## V6Ge2P (space group P-62m)
PBEsol+DMFT results
theoretical energy band gap: 0.00 eV